trigonal RbCaPuCl₆ (space group P-31c) by r2SCAN+rVV10 -> energy of formation -2.54 eV/atom
ZrSn(BO3)2 (space group R-3) by DFT (r2SCAN) -> field gradient Vzz (Zr) -1.89 ×10²¹ V/m², field gradient's asymmetry (Zr) 0.00, quadrupole coupling size (Zr) 8.03 MHz, highest NQR line (Zr) 2.41 MHz, field gradient Vzz (Sn) -2.40 ×10²¹ V/m², field gradient's asymmetry (Sn) 0.00
tetragonal Ag₃SnTe₄ (space group I-42m) by r2SCAN+rVV10 -> interband ε2 (0.5 eV) 10, interband ε2 (0.75 eV) 10, interband ε2 (1 eV) 4.1, interband ε2 (1.25 eV) 3.3, interband ε2 (1.5 eV) 5.7, interband ε2 (2 eV) 4.5
monoclinic Pb₃Zr₂TiO₉ (space group Cm) by DFT (r2SCAN) -> hydrostatic bulk modulus 119 GPa
orthorhombic Sc₃Ir (space group Cmcm) by DFT (r2SCAN) -> width of hyperbolic range 0.00 eV, mean interband ε2 from 800 to 2500 nm 37
scrutinyite-type stannic oxide by DFT (r2SCAN) -> elastic constant (C11) 274 GPa, elastic constant (C12) 165 GPa, elastic constant (C13) 162 GPa, elastic constant (C22) 297 GPa, elastic constant (C23) 120 GPa, elastic constant (C33) 339 GPa
orthorhombic Np₂OF₈ (space group Immm) by r2SCAN+rVV10 -> nearest neighbours (Np–F) 1.98 Å, nearest neighbours (Np–O) 2.03 Å
hexagonal Li₃Sc₃SnGe₂ (space group P-62m) by DFT (r2SCAN) -> nearest neighbours (Li–Ge) 2.61 Å, nearest neighbours (Li–Sn) 2.65 Å, nearest neighbours (Sc–Ge) 2.87 Å
K2EuI4 (space group Pbam) by r2SCAN+rVV10 -> site moments (Eu) 6.93 μB
Ca4HgBr8 (space group C2/m) by r2SCAN+rVV10 -> energy above hull 37 meV/atom, cohesive energy 3.74 eV/atom, density 3.81 g/cm³, formation energy with spin-orbit coupling -2.074 eV/atom
tetragonal TiRhAu₂ (space group P4/nmm) by DFT (r2SCAN) -> mean interband ε2 from 800 to 2500 nm 32
tetragonal SrNiRuP₂ (space group I-4m2) by DFT (r2SCAN) -> reflectance (450 nm) 37 %, reflectance (550 nm) 41 %, reflectance (633 nm) 46 %, reflectance (650 nm) 47 %
Pd2MnSi (space group Cmcm) by r2SCAN + SOC -> magnetic anisotropy constant 0.33 MJ/m³, magnetic anisotropy energy 0.12 meV per magnetic atom, magnetic anisotropy field 0.98 T, magnetic hardness parameter 0.76, bound on the energy product 145 kJ/m³, spin magnetisation 0.85 T
tetragonal Ba₂Cu₃GaSn₄ (space group P-4m2) by DFT (r2SCAN) -> electrons per atom (filled shells, Ba 5p) 6.0, band centre from the Fermi level (filled shells, Ba 5p) -13.52 eV, electrons per atom (filled shells, Cu 3d) 9.8, band centre from the Fermi level (filled shells, Cu 3d) -2.94 eV, electrons per atom (filled shells, Ga 4s) 1.2, band centre from the Fermi level (filled shells, Ga 4s) -6.57 eV
monoclinic Zr₂Cr₂Si₂C (space group C2/m) by DFT (r2SCAN) -> quadrupole coupling size (Cr) 13.2 MHz, highest NQR line (Cr) 7.45 MHz, field gradient Vzz (Si) 2.63 ×10²¹ V/m², field gradient's asymmetry (Si) 0.37, field gradient Vzz (C) -2.90 ×10²¹ V/m², field gradient's asymmetry (C) 0.45
orthorhombic Sc₂Ru₃Si₅ (space group Ibam) by DFT (r2SCAN) -> unscreened plasma energy of free electrons 1.60 eV, least unscreened plasma energy over polarisations 0.92 eV, lowest plasmon 20.08 eV, sunlight absorbed by an opaque piece 53 %, daylight through a 10 nm film 25 %, width of hyperbolic range 0.00 eV
orthorhombic ZrGeTe₃Se (space group Cmc2₁) by r2SCAN+rVV10 -> band centre from the valence band top (filled shells, Te 5s) -11.03 eV, electrons per atom (filled shells, Te 5p) 4.2, band centre from the valence band top (filled shells, Te 5p) -2.70 eV, electrons per atom (filled shells, Se 4p) 4.3, band centre from the valence band top (filled shells, Se 4p) -3.61 eV
orthorhombic Sr₂Ni₂Cu (space group Immm) by DFT (r2SCAN) -> field gradient Vzz (Sr) 4.13 ×10²¹ V/m², field gradient's asymmetry (Sr) 0.89, quadrupole coupling size (Sr) 30.5 MHz, highest NQR line (Sr) 4.74 MHz, field gradient Vzz (Ni) 3.61 ×10²¹ V/m², field gradient's asymmetry (Ni) 0.04
orthorhombic Fe₆GaAl₅ (space group Cmmm) by DFT (r2SCAN) -> resistivity times mean free path along worst axis 48.4 ×10⁻¹⁶ Ω m²
monoclinic AgIn₂Po₃I (space group Cm) by r2SCAN+rVV10 -> energy of formation -0.26 eV/atom
monoclinic C₁₂H₂₈B₁₀Si₂ (space group C2/m) by r2SCAN+rVV10 -> energy above hull 144 meV/atom, cohesive energy 4.52 eV/atom, density 1.09 g/cm³
rhombohedral La₆TeBr₈ (space group R-3) by r2SCAN+rVV10 -> energy of formation -1.85 eV/atom
rhombohedral KCd₄AsP₂ (space group R-3m) by r2SCAN+rVV10 -> mean electron mass 0.06 m_e
monoclinic FrVTe₂ (space group C2/c) by r2SCAN+rVV10 -> volume 40.6 Å³/atom
orthorhombic SrYAgSe₃ (space group Cmcm) by r2SCAN+rVV10 -> elastic constant (C44) 3.0 GPa, elastic constant (C55) 27.7 GPa, elastic constant (C66) 37.9 GPa
LiMnO2 (space group Pmmn) by r2SCAN+U -> bulk over shear modulus 1.53, longitudinal sound speed 7.17 km/s, transverse sound speed 4.24 km/s, mean sound speed 4.70 km/s, Debye temperature 667 K, minimum lattice thermal conductivity 2.0 W/(m K)
K2Sr2UO6 (space group C2/m) by r2SCAN shifted to the HSE06 gap + SOC -> onset of direct absorption at 1 per μm 4.38 eV, computed onset above band gap 0.46 eV, onset of direct absorption at 10 per μm 5.35 eV, direct absorption at 589 nm 0.00 per μm, efficiency of an ideal solar cell 0.5 μm thick by direct absorption 0.0 %
trigonal Cs₂NaRuCl₆ (space group P-3m1) by r2SCAN+rVV10 shifted to the HSE06 gap -> computed onset above band gap 0.03 eV, onset of direct absorption at 10 per μm 4.34 eV, direct absorption at 589 nm 0.00 per μm, efficiency of an ideal solar cell 0.5 μm thick by direct absorption 8.2 %
triclinic C₇H₁₃Br₃OTe (space group P-1) by r2SCAN+rVV10 -> energy above hull 144 meV/atom, cohesive energy 3.96 eV/atom, density 2.62 g/cm³, formation energy with spin-orbit coupling -0.190 eV/atom
orthorhombic Mg₂Ir₂B (space group Immm) by DFT (r2SCAN) -> electrons per atom (filled shells, Ir 5d) 8.3, band centre from the Fermi level (filled shells, Ir 5d) -3.33 eV, electrons per atom (filled shells, B 2p) 2.7, band centre from the Fermi level (filled shells, B 2p) -5.09 eV
tetragonal Ti₅Ni₄In (space group P4/m) by DFT (r2SCAN) -> electrons per atom (filled shells, In 5p) 2.7, band centre from the Fermi level (filled shells, In 5p) -3.25 eV
rhombohedral thallium(I) hexafluorophosphate (TlPF₆) (space group R-3) by r2SCAN shifted to the HSE06 gap + SOC -> refractive index at 589 nm (across c) 1.56, refractive index at 589 nm (along c) 1.57